DFT results

At the Boltzmann equation in r2SCAN+U level, FeAlO3 [R-3] shows an off-diagonal share of the phonon thermal conductivity at 300 K in an r2SCAN+U BTE calculation of 2.72 % and a r2SCAN+U BTE mode-averaged phonon linewidth normalized by frequency at 300 K of 1.23 %.
At the Boltzmann equation in r2SCAN+U level, W₂BaO₆ [C2/m] shows an off-diagonal share of the phonon thermal conductivity at 300 K in an r2SCAN+U BTE calculation of 6.09 % and a r2SCAN+U BTE mode-averaged phonon linewidth normalized by frequency at 300 K of 2.29 %.
According to Boltzmann equation in r2SCAN+U, Ba2SrY2Cu2PtO10 [C2/m] has an off-diagonal share of the phonon thermal conductivity at 300 K in an r2SCAN+U BTE calculation of 10.34 % and a r2SCAN+U BTE mode-averaged phonon linewidth normalized by frequency at 300 K of 2.02 %.
According to Boltzmann equation in r2SCAN+U, copper chromite (CuCr₂O₄) [I4₁/amd] has an off-diagonal share of the phonon thermal conductivity at 300 K in an r2SCAN+U BTE calculation of 7.65 % and a mean phonon Γ/ω (r2SCAN+U, 300 K) of 2.6 %.
At the Boltzmann equation in r2SCAN+U+rVV10 level, HfMgCl₆ [P3̄1c] shows an off-diagonal share of the phonon thermal conductivity at 300 K in an r2SCAN+U BTE calculation of 6.78 %, a lattice thermal conductivity along the least conductive direction at 300 K (BTE, r2SCAN+U) of 0.69 W m⁻¹ K⁻¹, a phonon thermal conductivity anisotropy factor at 300 K (most over least conductive direction, vdW-corrected r2SCAN+U) of 3.53, a vdW-corrected r2SCAN+U average fractional phonon linewidth at 300 K of 3.0 % and a directionally averaged κ_L at 300 K (BTE, r2SCAN+U) of 1.87 W m⁻¹ K⁻¹.
At the Boltzmann equation in r2SCAN+U level, Mg2VO3 [P-3m1] shows an off-diagonal share of the phonon thermal conductivity at 300 K in an r2SCAN+U BTE calculation of 0.73 % and a mean phonon Γ/ω (r2SCAN+U, 300 K) of 0.6 %.
At the Boltzmann equation in r2SCAN+U level, Mn₅O₈ [C2/m] shows an off-diagonal share of the phonon thermal conductivity at 300 K in an r2SCAN+U BTE calculation of 2.00 % and a mean phonon Γ/ω (r2SCAN+U, 300 K) of 1.0 %.
According to Boltzmann equation in r2SCAN+U, nickel ultraphosphate (NiP₄O₁₁) [P2₁/c] has an off-diagonal share of the phonon thermal conductivity at 300 K in an r2SCAN+U BTE calculation of 23.52 % and a r2SCAN+U BTE mode-averaged phonon linewidth normalized by frequency at 300 K of 2.50 %.